Calculated properties

r2SCAN+rVV10 run on Cs2TiS3 (Cmcm), species: CuS Li2S, start: crystal finished: energy given off on taking up solid CuS = 0.21 eV per formula unit of CuS, first-step CuS uptake by mass = 35.9 %, energy given off on taking up solid Li2S = 0.18 eV per formula unit of Li₂S, first-step Li2S uptake by mass = 11.2 %